crystal  space group  case  theory  remark  result
α-Al2O3  R-3c  Y on Al's site next to interstitial H, charge +1, atom: Y with 7 O at 2.04 to 3.06 Å, part of the defect  HSE06 ΔSCF on r2SCAN geometries  such values missed their lab check, which had only other elements  core-level Y 3d binding-energy shift (relative to Y on Al's site at charge 0) 0.66 eV
cubic Y2O3  Ia-3  Si on Y's site next to a vacancy of O, charge -3, on the Y site with 6 O at 2.25 to 2.33 Å, atom: Y with 5 O at 2.28 to 2.34 Å and 1 Si at 2.82 Å, 2.4 Å from the defect  PBEsol ΔSCF on r2SCAN geometries  such values missed their lab check, which had only other elements  core-level Y 3d binding-energy shift (relative to the same site in the perfect crystal) -1.43 eV; core-level Y 3d binding-energy shift (relative to the mean over Y's sites in the perfect crystal) -1.36 eV